Computed values

| compound | symmetry | functional | computed bandgap energy [eV] |
|---|---|---|---|
| C12H9ClMnN8 | P-1 | hybrid DFT (HSE06) | 2.2 |